- amorphous SiO2 with a surface OH density of 4.1 nm⁻², reaction (O)2Al(OiPr)* + H2O → (O)2Al(OH)* + iPrOH (co-reactant's ligand exchange; following O-H* + AlMe2(OiPr) → O-AlMe(OiPr)* + CH4 and then O-H* + O-AlMe(OiPr)* → (O)2Al(OiPr)* + CH4; the grafted Al is bonded to two O, one OH and one Si of the surface), 1.45 nm² supercell: transition-state theory on HSE06-D3(BJ)//r2SCAN+rVV10 with a ωB97M-V cluster correction (remark: r2SCAN+rVV10 missed its lab check on barriers; one patch of a glass that a learned potential made; the products lie above the transition state) log10 of the rate constant of crossing the barrier in s⁻¹ (from the adsorbed state, 100 °C) 7.2, log10 of the rate constant of crossing the barrier in s⁻¹ (from the adsorbed state, 200 °C) 8.2, log10 of the rate constant of crossing the barrier in s⁻¹ (from the adsorbed state, 300 °C) 8.9, log10 of the rate constant of crossing the barrier in s⁻¹ (from the adsorbed state, 400 °C) 9.4
- otherwise clean Si(111)-(2×2) with adatoms, reaction F* + H* → HF(g) (recombinative desorption) at an adatom and the nearest rest atom (Si-F and Si-H), 1.54 nm² surface cell: transition-state theory on RPBE//r2SCAN+rVV10 (remark: r2SCAN+rVV10 missed its lab check on barriers) log10 of the rate constant of crossing the barrier in s⁻¹ (400 °C) -5.7, log10 of the rate constant of crossing the barrier in s⁻¹ (600 °C) -1.3, log10 of the rate constant of crossing the barrier in s⁻¹ (800 °C) 1.5, log10 of the rate constant of crossing the barrier in s⁻¹ (1000 °C) 3.4
- β-Si3N4(0001) with 6.0 NH2 and 6.0 NH per nm², etch step (*N)2(*NH)Si(NH2) + HI(g) → (*N)2(*NH)SiI + NH3(g) (HI replacing NH2), 1.50 nm² cell: transition-state theory on ωB97M-V//r2SCAN+rVV10 with a CCSD(T) cluster correction (remark: r2SCAN+rVV10 missed its lab check on barriers; a higher saddle may lie on the way; the saddle covers only a later part of the step; the saddle may be that of another motion) log10 of the rate constant of crossing the barrier in s⁻¹ (from the adsorbed state, 25 °C) -20.4, log10 of the rate constant of crossing the barrier in s⁻¹ (from the adsorbed state, 250 °C) -5.7, log10 of the rate constant of crossing the barrier in s⁻¹ (from the adsorbed state, 600 °C) 2.2
- Ge(110) surface with its remaining dangling bonds terminated by H, reaction SiH2CH3* + H* → SiH2* + CH4(g) (elimination from an adsorbed fragment; the group's CH3 leaves with the other site's H) at two bonded surface atoms (Ge-SiH2CH3 and Ge-H), 1.36 nm² surface cell: transition-state theory on HSE06-D3(BJ)//r2SCAN+rVV10 (remark: not checked against measurements) log10 of the rate constant of crossing the barrier in s⁻¹ (from the start of the path, 300 °C) -8.9, log10 of the rate constant of crossing the barrier in s⁻¹ (from the start of the path, 400 °C) -5.6, log10 of the rate constant of crossing the barrier in s⁻¹ (from the start of the path, 500 °C) -3.1
- hydroxylated w-ZnO(10-10) (3.0 terminal OH, 3.0 bridging OH and 3.0 H2O per nm²), reaction O-H* + AlMe2(OiPr) → O-AlMe(OiPr)* + CH4 (first ligand exchange), 1.34 nm² surface cell: transition-state theory on ωB97M-V//r2SCAN+rVV10 (remark: r2SCAN+rVV10 missed its lab check on barriers) log10 of the rate constant of crossing the barrier in s⁻¹ (from the adsorbed state, 100 °C) 0.4, log10 of the rate constant of crossing the barrier in s⁻¹ (from the adsorbed state, 200 °C) 3.0, log10 of the rate constant of crossing the barrier in s⁻¹ (from the adsorbed state, 300 °C) 4.7, log10 of the rate constant of crossing the barrier in s⁻¹ (from the adsorbed state, 400 °C) 5.9
- otherwise H-covered diamond(001)-2×1, reaction BH2* → BH* + H* (decomposition of an adsorbed fragment; the group's H moves to a surface C atom that is bonded to its site) at the two atoms of one dimer (C-BH2 and bare C), 1.01 nm² surface cell: transition-state theory on ωB97M-V//r2SCAN+rVV10 with a CCSD(T) cluster correction (remark: r2SCAN+rVV10 missed its lab check on barriers; the surface rearranged as it relaxed) log10 of the rate constant of crossing the barrier in s⁻¹ (700 °C) 7.9, log10 of the rate constant of crossing the barrier in s⁻¹ (900 °C) 8.8, log10 of the rate constant of crossing the barrier in s⁻¹ (1100 °C) 9.5
- hydroxylated α-Al2O3(0001), with 15.3 bridging OH per nm², reaction O-H* + InMe2(dmp) → O-InMe(dmp)* + CH4 (first ligand exchange; dmp = 3-dimethylaminopropyl), 1.37 nm² supercell: transition-state theory on r2SCAN+rVV10 (remark: this method missed its lab check on barriers) log10 of the rate constant of crossing the barrier in s⁻¹ (from the adsorbed state, 100 °C) 0.7, log10 of the rate constant of crossing the barrier in s⁻¹ (from the adsorbed state, 200 °C) 3.2, log10 of the rate constant of crossing the barrier in s⁻¹ (from the adsorbed state, 300 °C) 4.8, log10 of the rate constant of crossing the barrier in s⁻¹ (from the adsorbed state, 400 °C) 5.9
- GaN(0001):F (3 F per 4 top Ga), ligand transfer F* + Hacac → acac* + HF, which hands acac to a top Ga atom (originally bonded to 3 N and 3 F), 1.40 nm² surface cell: transition-state theory on HSE06-D3(BJ)//r2SCAN+rVV10 (remark: r2SCAN+rVV10 missed its lab check on barriers; a higher saddle may lie on the way; other bonds change too; the barrier may be largely the molecule's release from another site; the polar slab has an unscreened field; the products lie above the transition state) log10 of the rate constant of crossing the barrier in s⁻¹ (from the adsorbed state, 150 °C) 7.3, log10 of the rate constant of crossing the barrier in s⁻¹ (from the adsorbed state, 250 °C) 8.3, log10 of the rate constant of crossing the barrier in s⁻¹ (from the adsorbed state, 350 °C) 9.0
- H-passivated GaP(001) with a 2×2 reconstruction, reaction Ga(C2H5)3(g) + H* → Ga(C2H5)2* + C2H6(g) (exchange with a surface group; the molecule's C atom bonds to the surface group's H atom, and the rest of the molecule stays on the surface) at a surface P atom, one hydrogen bonded to each dimer, in-plane cell area 1.18 nm²: transition-state theory on HSE06-D3(BJ)//r2SCAN+rVV10 (remark: not checked against measurements) log10 of the rate constant of crossing the barrier in s⁻¹ (from the adsorbed state, 400 °C) 6.5, log10 of the rate constant of crossing the barrier in s⁻¹ (from the adsorbed state, 550 °C) 7.6, log10 of the rate constant of crossing the barrier in s⁻¹ (from the adsorbed state, 700 °C) 8.4
- adsorbate-free Ta(110), reaction C5H5* + H* → CpH (ligand's removal by adsorbed hydrogen; following CpH → C5H5* + H*), 1.23 nm² surface cell: transition-state theory on r2SCAN+rVV10 (remark: not checked against measurements; the products lie above the transition state) log10 of the rate constant of crossing the barrier in s⁻¹ (100 °C) -2.4, log10 of the rate constant of crossing the barrier in s⁻¹ (200 °C) 0.9, log10 of the rate constant of crossing the barrier in s⁻¹ (300 °C) 3.1, log10 of the rate constant of crossing the barrier in s⁻¹ (400 °C) 4.6
- clean monoclinic HfO2(-111) surface, ligand transfer O* + BBr3 → O-BBr2* + Br*, which hands Br to a top Hf atom (originally bonded to 6 O), 1.31 nm² surface cell: transition-state theory on HSE06-D3(BJ)//r2SCAN+rVV10 (remark: not checked against measurements; a higher saddle may lie on the way; the saddle covers only a later part of the step) log10 of the rate constant of crossing the barrier in s⁻¹ (from the adsorbed state, 150 °C) 8.8, log10 of the rate constant of crossing the barrier in s⁻¹ (from the adsorbed state, 250 °C) 9.5, log10 of the rate constant of crossing the barrier in s⁻¹ (from the adsorbed state, 350 °C) 10.0
- Si(110) surface with its remaining dangling bonds terminated by H, reaction GeH3* → GeH* + H2(g) (elimination from an adsorbed fragment; the group's H leaves with one of its own H atoms) at two bonded surface atoms (Ge-GeH3 and Ge-H), 1.25 nm² surface cell: transition-state theory on RPBE//r2SCAN+rVV10 (remark: not checked against measurements; a higher saddle may lie on the way; the surface rearranged as it relaxed) log10 of the rate constant of crossing the barrier in s⁻¹ (400 °C) 1.9, log10 of the rate constant of crossing the barrier in s⁻¹ (600 °C) 4.5, log10 of the rate constant of crossing the barrier in s⁻¹ (800 °C) 6.2, log10 of the rate constant of crossing the barrier in s⁻¹ (1000 °C) 7.3
- hydroxylated m-ZrO2(-111) surface with 4.5 nm⁻² of bridging OH, reaction O-H* + AlEt3 → O-AlEt2* + C2H6 (first ligand exchange), 1.33 nm² supercell: transition-state theory on rev-vdW-DF2//r2SCAN+rVV10 (remark: r2SCAN+rVV10 missed its lab check on barriers) log10 of the rate constant of crossing the barrier in s⁻¹ (from the adsorbed state, 100 °C) 5.7, log10 of the rate constant of crossing the barrier in s⁻¹ (from the adsorbed state, 200 °C) 7.1, log10 of the rate constant of crossing the barrier in s⁻¹ (from the adsorbed state, 300 °C) 8.0, log10 of the rate constant of crossing the barrier in s⁻¹ (from the adsorbed state, 400 °C) 8.6
- otherwise H-saturated Ge(001)(2×1), reaction AsH2C(CH3)3(g) → AsHC(CH3)3* + H* (dissociative adsorption; AsHC(CH3)3 goes to the Ge atom and H to the Sn atom) at the two atoms of one dimer (bare Ge and bare Sn), 2.56 nm² surface cell: transition-state theory on HSE06-D3(BJ)//r2SCAN+rVV10 (remark: r2SCAN+rVV10 missed its lab check on barriers) log10 of the rate constant of crossing the barrier in s⁻¹ (from the adsorbed state, 300 °C) 5.0, log10 of the rate constant of crossing the barrier in s⁻¹ (from the adsorbed state, 400 °C) 6.1, log10 of the rate constant of crossing the barrier in s⁻¹ (from the adsorbed state, 500 °C) 7.0
- otherwise unpassivated InN(10-10) surface, reaction Ga(C2H5)3(g) + NH2* → NH(Ga(C2H5)2)* + C2H6(g) (exchange with a surface group; the two bonds swap partners) at a surface In atom, with an H-terminated N neighbour, 1.61 nm² supercell: transition-state theory on RPBE//r2SCAN+rVV10 (remark: not checked against measurements; a higher saddle may lie on the way; other bonds change too; the surface rearranged as it relaxed) log10 of the rate constant of crossing the barrier in s⁻¹ (from an intermediate, 400 °C) -5.4, log10 of the rate constant of crossing the barrier in s⁻¹ (from an intermediate, 550 °C) -2.0, log10 of the rate constant of crossing the barrier in s⁻¹ (from an intermediate, 700 °C) 0.3
- hydroxylated bixbyite In2O3(111) surface with a bridging OH density of 3.4 nm⁻², reaction O-SnMe3* + H2O → O-SnMe2(OH)* + CH4 (co-reactant's ligand exchange; following O-H* + SnMe4 → O-SnMe3* + CH4; the grafted Sn is bonded to one O of the surface), 1.78 nm² surface cell: transition-state theory on rev-vdW-DF2//r2SCAN+rVV10 (remark: r2SCAN+rVV10 missed its lab check on barriers; a higher saddle may lie on the way; the barrier may be largely the molecule's release from another site) log10 of the rate constant of crossing the barrier in s⁻¹ (from the adsorbed state, 400 °C) -0.1